Within r2SCAN, Cs<sub>2</sub>H<sub>4</sub>AsP [Imm2, orthorhombic] is found to have a hole effective mass (harmonic mean over directions) of 0.665 m_e, a highest Gamma-point phonon wavenumber of the calculated cell of 2298 cm^-1 and a mixing energy relative to CsH<sub>2</sub>As and CsH<sub>2</sub>P in the Amm2 structure of 0.987 meV per atom.

Within LDA, Sc2InAlN4 [P2/m] (remark: doubtful) is found to have a hole effective mass (harmonic mean over directions) of 0.826 m_e.

Within HSE06, Li<sub>2</sub>InBiTe<sub>4</sub> (lithium indium bismuth telluride) [P2/m, monoclinic] (remark: doubtful: the gap is so narrow that the bands may be inverted) is found to have a hole effective mass (harmonic mean over directions) of 0.311 m_e.

Within OFR2, MgH4O2I2 [C2/m] is found to have a hole effective mass (harmonic mean over directions) of 0.954 m_e.

Within r2SCAN, Ca<sub>2</sub>Zn<sub>4</sub>S<sub>5</sub>Se [P3m1, trigonal] is found to have a hole effective mass (harmonic mean over directions) of 0.502 m_e.

W<sub>2</sub>SO<sub>5</sub> [P4mm, tetragonal] was studied in PBEsol, where its hole effective mass (harmonic mean over directions) equals 1.297 m_e, its G<sub>VRH</sub> equals 38.13 GPa, its Young's modulus (Voigt–Reuss–Hill average) equals 90.97 GPa, its highest Gamma-point phonon wavenumber of the calculated cell equals 1039 cm^-1 and its Poisson's ratio ν<sub>H</sub> in the Hill approximation equals 0.193.

Ba2Ca2As2O [I4/mmm] was studied in r2SCAN, where its hole effective mass (harmonic mean over directions) equals 0.300 m_e.

Within r2SCAN+rVV10, YSc<sub>2</sub>In<sub>3</sub>Se<sub>6</sub> (yttrium scandium indium selenide) [C2/m, monoclinic] is found to have a hole effective mass (harmonic mean over directions) of 0.206 m_e.

Within MS1, Sc<sub>2</sub>SnSi<sub>3</sub>O<sub>11</sub> [P1, triclinic] (remark: doubtful) is found to have a hole effective mass (harmonic mean over directions) of 5.459 m_e.

CaMgTl2I6 [Pm] was studied in r2SCAN+rVV10+SOC, where its hole effective mass (harmonic mean over directions) equals 0.645 m_e and its mixing energy relative to CaTlI<sub>3</sub> and MgTlI<sub>3</sub> in the P21/m structure equals 5.710 meV per atom.

ZnCdN<sub>4</sub>F<sub>4</sub> [C2/m, monoclinic] was studied in PBEsol+D3(BJ) (remark: doubtful), where its hole effective mass (harmonic mean over directions) equals 3.422 m_e.

Within PBEsol, Mg3GeC2N6 [C2/m] is found to have a hole effective mass (harmonic mean over directions) of 1.068 m_e, a G<sub>VRH</sub> of 24.06 GPa, a Young's modulus (Voigt–Reuss–Hill average) of 65.79 GPa, a highest Gamma-point phonon wavenumber of the calculated cell of 2066 cm^-1, a Poisson's ratio ν<sub>H</sub> in the Hill approximation of 0.367 and a longitudinal wave velocity of the polycrystalline aggregate of 6.169 km/s.

Within PBEsol, Rb2ScInI2Br4 [P-1] is found to have a hole effective mass (harmonic mean over directions) of 0.650 m_e, a G<sub>VRH</sub> of 4.60 GPa, a Young's modulus (Voigt–Reuss–Hill average) of 12.52 GPa, a highest Gamma-point phonon wavenumber of the calculated cell of 231.5 cm^-1, a mixing energy relative to Rb<sub>2</sub>ScInI<sub>6</sub> and Rb<sub>2</sub>ScInBr<sub>6</sub> in the R-3 structure of -5.185 meV per atom and a Poisson's ratio ν<sub>H</sub> in the Hill approximation of 0.360.

Within WC, Li<sub>2</sub>MgGeSe<sub>4</sub> [I-4, tetragonal] is found to have a hole effective mass (harmonic mean over directions) of 0.507 m_e.

Within BEEF-vdW, Ag<sub>2</sub>Na<sub>3</sub>H<sub>5</sub> (silver sodium hydride) [C2/m, monoclinic] (remark: doubtful) is found to have a hole effective mass (harmonic mean over directions) of 1.096 m_e.

SrMgS<sub>2</sub>O<sub>8</sub> [P-3m1, trigonal] was studied in r2SCAN+rVV10, where its hole effective mass (harmonic mean over directions) equals 2.339 m_e.